First-principles data

PBEsol predicts that CuAu-I Ga0.5Al0.5As (under 3 GPa) (remark: without LO-TO splitting) has a highest optical phonon frequency at Γ of 383 1/cm.